Simulation summary

MoNbN [P3m1, no. 156]
functional: DFT (PBEsol)
ΔEf: -0.58 eV per atom

cubic perovskite potassium tantalum oxide, uniaxial [111] strain of -4.5%
functional: PET-OMat-S (machine-learned potential)
strain energy: 21.39 meV atom⁻¹
uniaxial stress σ (positive in tension): -11.67 GPa

ordered InSe0.5S0.5 [R3m, no. 160]
functional: PET-OMat-S+D3(BJ) (machine-learned potential)
bulk modulus K: 28 GPa

ordered TiS0.5Se1.5 [P3m1, no. 156]
functional: PBE+D3(BJ)
volume per atom: 19.9 Å3/atom

Sn3Ge4Te7 [C2/m, no. 12]
functional: PET-MAD-S 1.6 (machine-learned potential)
remark: without LO-TO splitting
maximum zone-center phonon frequency (no LO-TO splitting): 143 cm^-1

HfWO4 [P4/mmm]
functional: AM05
ΔEf: -2.48 eV per atom

InGaS3 [P63/mmc, no. 194]
functional: PET-OMAD-S (machine-learned potential)
elastic modulus C44: 38.03 GPa
ν_VRH: 0.352
polycrystalline P-wave velocity: 4.965 km/s
transverse acoustic velocity vT in polycrystalline form: 2.372 km/s
Debye temperature from elastic constants: 288.2 K

AlPN2, isolated sheet, isotropic in-plane strain of +1.6%
functional: DFT (PBE)
average electron effective mass: 0.29 m_0

LiAgTaNbO6 [R3, no. 146]
functional: PW91
remark: doubtful: it includes the strain energy of another functional's geometry
ΔEf: -2.33 eV per atom

IrPtS2Te2 [Cm, no. 8], under biaxial strain of +0.75% in the (001) plane
functional: DFT-LDA
volume per atom: 19.9 Å3/atom

Mn3Co2Pt5 [P2/m]
functional: DFT (PBE)
unit cell dimension a: 4.612 Å
unit-cell edge length b: 2.796 Å
lattice parameter c: 11.11 Å
density: 14.63 g/cm^3
mean nearest-neighbour (NN) spacing: 2.670 Å
conventional unit-cell parameter β: 94.68 degrees

Sb2Te3, sheet, +1.6% uniaxial strain along a shortest lattice vector
functional: HSE06@PBE
calculated band gap Eg: 0.96 eV